DFT results

At the HSE06 ΔSCF on r2SCAN geometries level, a Zn atom (with a share of the trapped electrons; neighbours O at 2.02, 2.05, 2.11 and 2.43 Å; nearest metal In at 2.69 Å; 2.67 Å from the defect) at interstitial H (charge -1; as a hydroxyl; nearest metals Ga at 2.3 Å, Ga at 2.4 Å, Ga at 2.7 Å, Zn at 2.7 Å and Zn at 2.7 Å) in am-InGaZnO4 (remark: not checked against measurements; a learned potential made the glass; the structure isn't a minimum in HSE06; it may ionize in a larger cell; metals trap two of the electrons, and in HSE06 such forms are almost never as stable as charge +1; includes a lasting rearrangement of the glass; without the cell's charged background, about 0.2 eV higher per unit of positive charge) shows a core-level Zn 2p binding-energy shift (relative to its element's mean in the defect-free film) of -0.10 eV.